DFT results

Formula, Symmetry, Case, Theory, Remark, Density of states within about 0.2 eV of the Fermi level [states/eV per atom]
In (indium metal), -, "(100)-cut slab, about 8 Å thick", PBE, doubtful, 0.373
(001) TiTa2C3 surface, Immm, 4.7 Å film, PBEsol, -, 0.698
osbornite (titanium(III) nitride), -, "(001) slab, 14.9 Å film", PBE, -, 0.472
LuNi2B2C, I4/mmm, "(100) surface, 6.9 Å film", PBEsol, -, 0.511